Calculated properties

With r2SCAN with HSE06 band edges, we obtain for InAlAs2 (110) with a Tm overlayer (remark: this method failed a lab check: a barrier's change between two contacts on one III–V crystal; this method failed a lab check: a barrier's change between two nitrides or other such compounds on Si or Ge; 4f levels left out) an n-type barrier height of 0.290 eV and a p-type barrier height of 1.07 eV.

With r2SCAN+rVV10 with HSE06 band edges, we obtain for a Cmcm YGe (001) contact to P-3m1 CaMg2Sb2 (0001) (remark: this method failed a lab check: a barrier's change between two metals on one substrate) an n-type barrier height of 0.846 eV and a p-type barrier height of 0.328 eV.

Calculations on a C2/m CuAl (001) contact to Pm-3m Ca3PN (110) with r2SCAN+rVV10 with HSE06 band edges (remark: this method failed a lab check: a barrier's change between two metals on one substrate) yield an n-type barrier height of 1.33 eV and a p-type barrier height of 0.290 eV.

Calculations on a Fm-3m Pt (111) contact to P6_3/mmc Zr2N2S (0001) with r2SCAN+rVV10 with HSE06 band edges (remark: this method failed a lab check: a barrier's change between two metals on one substrate) yield an n-type barrier height of 0.187 eV and a p-type barrier height of 1.24 eV.

Calculations on a Pm-3m NiAl (111) contact to Pnma TaVO5 (010) with r2SCAN+rVV10 with HSE06 band edges (remark: this method failed a lab check: a barrier's change between two metals on one substrate) yield an n-type barrier height of 0.0292 eV and a p-type barrier height of 3.47 eV.

Calculations on P4/mmm FePt(001) on Pm-3m KNiF3(100) with r2SCAN+rVV10 with HSE06 band edges (remark: this method failed a lab check: a barrier's change between two metals on one substrate) yield an n-type barrier height of 2.17 eV and a p-type barrier height of 4.08 eV.

With r2SCAN+rVV10 with HSE06 band edges, we obtain for a Fm-3m Ag (111) contact to Cmc2_1 Rb2Se3 (110) (remark: this method failed a lab check: a barrier's change between two metals on one substrate) an n-type barrier height of 0.513 eV and a p-type barrier height of 1.03 eV.

With r2SCAN with HSE06 band edges, we obtain for Si (001) with a NbGe2 overlayer an n-type barrier height of 0.432 eV and a p-type barrier height of 0.687 eV.

With r2SCAN+rVV10 with HSE06 band edges, we obtain for a Cmcm Nb2B3 (010) contact to P2_13 RuSi (110) (remark: this method failed a lab check: a barrier's change between two metals on one substrate) an n-type barrier height of 0.440 eV and a p-type barrier height of 0.257 eV.

Calculations on AlSb (001) with a Tb overlayer with r2SCAN with HSE06 band edges (remark: this method failed a lab check: a barrier's change between two contacts on one III–V crystal; this method failed a lab check: a barrier's change between two nitrides or other such compounds on Si or Ge; 4f levels left out) yield an n-type barrier height of 0.528 eV and a p-type barrier height of 1.04 eV.

Calculations on monolayer MoSe2 on As(01-12) with r2SCAN+rVV10 with HSE06 band edges (remark: this method failed a lab check: a barrier's change between two contacts, against spectra) yield an n-type barrier height of 0.661 eV and a p-type barrier height of 1.14 eV.

With r2SCAN+rVV10 with HSE06 band edges, we obtain for NiAl(110) on YF3(111) (β-YF3 structure) an n-type barrier height of 3.53 eV.

With r2SCAN+rVV10 with HSE06 band edges, we obtain for a Fm-3m NbC (100) contact to P2/c ScTaO4 (010) (remark: this method failed a lab check: a barrier's change between two metals on one substrate) an n-type barrier height of 0.964 eV and a p-type barrier height of 4.83 eV.

With r2SCAN+rVV10 with HSE06 band edges, we obtain for a R-3m Sb (0001) contact to Pnma Sb2S3 (100) (remark: this method failed a lab check: a barrier's change between two metals on one substrate) an n-type barrier height of 0.563 eV and a p-type barrier height of 1.22 eV.

With r2SCAN+rVV10 with HSE06 band edges, we obtain for a Fm-3m Cu (111) contact to Fm-3m Li3Sb (111) (remark: this method failed a lab check: a barrier's change between two metals on one substrate) an n-type barrier height of 0.413 eV and a p-type barrier height of 0.615 eV.

With r2SCAN+rVV10 with HSE06 band edges, we obtain for a Cmcm NiB (111) contact to R-3m LaCuO2 (01-12), lattice match 2 (remark: this method failed a lab check: a barrier's change between two metals on one substrate) an n-type barrier height of 2.94 eV and a p-type barrier height of 0.881 eV.

With r2SCAN+rVV10 with HSE06 band edges, we obtain for monolayer α-In2Se3 (tetrahedral In down) on NbC(100) (remark: this method failed a lab check: a barrier's change between two contacts, against spectra) an n-type barrier height of -0.00533 eV and a p-type barrier height of 1.54 eV.

With r2SCAN with hybrid band edges, we obtain for 4H-SiC with an amorphous Hf0.6Mg0.4O1.6 overlayer (remark: a learned potential made the glass; this method failed a lab check: barrier for electrons) an electron injection barrier of 0.804 eV.

With r2SCAN+rVV10 with HSE06 band edges, we obtain for a Fm-3m Au (100) contact to Ia-3 AgSbF6 (100), lattice match 3 (remark: this method failed a lab check: a barrier's change between two metals on one substrate) an n-type barrier height of 1.10 eV and a p-type barrier height of 2.24 eV.

Calculations on the Nb (110)/CaF2 (111) interface with r2SCAN+rVV10 with HSE06 band edges yield an n-type barrier height of 2.81 eV.

With r2SCAN+rVV10 with HSE06 band edges, we obtain for a Pbcn W2C (010) contact to P2_1/m ZrS3 (001) (remark: this method failed a lab check: a barrier's change between two metals on one substrate) an n-type barrier height of 0.307 eV and a p-type barrier height of 1.66 eV.

With r2SCAN+rVV10 with HSE06 band edges, we obtain for a Fm-3m ZrC (100) contact to F-43m GaN (110) (remark: this method failed a lab check: a barrier's change between two metals on one substrate) an n-type barrier height of 0.871 eV and a p-type barrier height of 2.13 eV.

With r2SCAN+rVV10 with HSE06 band edges, we obtain for RhTe2/1L-GeS (remark: this method failed a lab check: a barrier's change between two contacts, against spectra) an n-type barrier height of 1.71 eV and a p-type barrier height of 0.688 eV.

Calculations on an I4/mcm Co2B (101) contact to P6_3/mmc LiO (10-10) with r2SCAN+rVV10 with HSE06 band edges (remark: this method failed a lab check: a barrier's change between two metals on one substrate) yield an n-type barrier height of 2.94 eV and a p-type barrier height of 1.42 eV.